With PET-MAD, on structures that it relaxed and DFT didn't, we obtain for the (130) facet of ZnIrZr in Cmcm (remark: on (130), next to Ir and Zr) a barrier to splitting adsorbed H2 by a learned potential, which relaxed the structures of 0.13 eV and a transition-state energy for splitting H2 by a learned potential, which relaxed the structures of -0.17 eV.
Calculations on the (10$\bar{1}$0) facet of Ni$_{7}$B$_{3}$ in P6$_{3}$mc with PET-MAD, on structures that it relaxed and DFT didn't (remark: on (10−10), next to Ni) yield a barrier to splitting adsorbed H2 by a learned potential, which relaxed the structures of 0.13 eV, a transition-state energy for splitting H2 by a learned potential, which relaxed the structures of -0.59 eV and an energy of H2's fragments side by side by a learned potential, which relaxed the structures of -1.00 eV.
Calculations on the (10$\bar{1}$0) facet of Mn$_{12}$Lu$_{2}$P$_{7}$ in P$\bar{6}$ with PET-MAD, on structures that it relaxed and DFT didn't (remark: on the Mn2P side of (10−10), next to Mn) yield a barrier to splitting adsorbed H2 by a learned potential, which relaxed the structures of 0.00 eV, a transition-state energy for splitting H2 by a learned potential, which relaxed the structures of -1.02 eV and an energy of H2's fragments side by side by a learned potential, which relaxed the structures of -1.76 eV.
With PET-MAD, on structures that it relaxed and DFT didn't, we obtain for the (0001) facet of Ru$_{7}$W in P$\bar{6}$m2 (remark: on the Ru side of (0001), next to Ru) a barrier to splitting adsorbed H2 by a learned potential, which relaxed the structures of 0.03 eV, a transition-state energy for splitting H2 by a learned potential, which relaxed the structures of -0.06 eV and an energy of H2's fragments side by side by a learned potential, which relaxed the structures of -0.80 eV.